DFT-r2SCAN run on trigonal Zr15O8 [P31m, #157] (remark: the magnetic order is undecided) finished: largest local moment = 0.20 μB, net magnetization = 0.03 T, unsigned degree of spin polarisation at EF = 1 %
r2SCAN+rVV10 run on monoclinic In2Zr5Te8 [C2/m, #12] finished: largest local moment = 0.99 μB, net magnetization = 0.00 T, unsigned degree of spin polarisation at EF = 0.00 %, magnetic energy difference ΔE = E_other − EFM (lowest-energy other order) = -41 meV per magnetic atom
DFT-r2SCAN run on cubic Ti3Cu2O [P4132, #213] (remark: the magnetic order is undecided) finished: largest local moment = 0.43 μB, net magnetization = 0.00 T, unsigned degree of spin polarisation at EF = 0.00 %, magnetic energy difference ΔE = E_other − EFM (lowest-energy other order) = -4 meV per magnetic atom
r2SCANh run on triclinic Y4Ta11ReO36 [P1, #1] (remark: the magnetic order is undecided) finished: largest local moment = 0.77 μB, net magnetization = 0.04 T
r2SCAN+rVV10 run on NaSc6RuI12 [R-3] finished: largest local moment = 0.25 μB, net magnetization = 0.00 T
r2SCAN+rVV10 run on hexagonal Sc2VTe3 [P63/mcm, #193] finished: largest local moment = 2.62 μB, net magnetization = 0.00 T, unsigned degree of spin polarisation at EF = 0.00 %, magnetic energy difference ΔE = E_other − EFM (lowest-energy other order) = -86 meV per magnetic atom
DFT-r2SCAN run on Ca4Fe6Ni5 [P-62m] finished: largest local moment = 2.96 μB, net magnetization = 0.87 T, unsigned degree of spin polarisation at EF = 72 %, magnetic energy difference ΔE = E_other − EFM (lowest-energy other order) = 26 meV per magnetic atom
r2SCAN+rVV10 run on monoclinic Ag8Cd3MnSn4Te12SeS3 [Pm, #6] finished: largest local moment = 4.26 μB, net magnetization = 0.00 T, magnetic energy difference ΔE = E_other − EFM (lowest-energy other order) = -10 meV per magnetic atom
DFT-r2SCAN run on trigonal Tl12Ru12O41 [P3m1, #156] (remark: the magnetic order is undecided) finished: largest local moment = 1.13 μB, net magnetization = 0.00 T, unsigned degree of spin polarisation at EF = 0.00 %
r2SCAN+U run on schafarzikite-type CoAs2O4 finished: largest local moment = 2.59 μB, net magnetization = 0.00 T, magnetic energy difference ΔE = E_other − EFM (lowest-energy other order) = -6 meV per magnetic atom
r2SCAN+rVV10 run on tetragonal Cs5Ca2As2 [I4/mmm, #139] (remark: the magnetic order is undecided) finished: largest local moment = 0.05 μB, net magnetization = 0.02 T, unsigned degree of spin polarisation at EF = 15 %
r2SCAN+rVV10 run on monoclinic Bi23MoAs8Te24 [Cm, #8] finished: largest local moment = 2.06 μB, net magnetization = 0.00 T, magnetic energy difference ΔE = E_other − EFM (lowest-energy other order) = -1 meV per magnetic atom
DFT-r2SCAN run on orthorhombic PtIrO4 [Cmmm, #65] (remark: the magnetic order is undecided) finished: largest local moment = 0.38 μB, net magnetization = 0.00 T, unsigned degree of spin polarisation at EF = 0.00 %, magnetic energy difference ΔE = E_other − EFM (lowest-energy other order) = -3 meV per magnetic atom
DFT-r2SCAN run on rhombohedral Ca6Zr7Tc(BO3)14 [R-3, #148] (remark: the magnetic order is undecided) finished: largest local moment = 3.65 μB
DFT-r2SCAN run on rhombohedral MgAl2V3O8 [R-3m, #166] finished: largest local moment = 1.73 μB, net magnetization = 0.00 T, magnetic energy difference ΔE = E_other − EFM (lowest-energy other order) = -71 meV per magnetic atom
DFT-r2SCAN run on monoclinic Gd2O2(SeO4) [C2/c, #15] finished: largest local moment = 6.86 μB, net magnetization = 0.00 T, magnetic energy difference ΔE = E_other − EFM (lowest-energy other order) = -4 meV per magnetic atom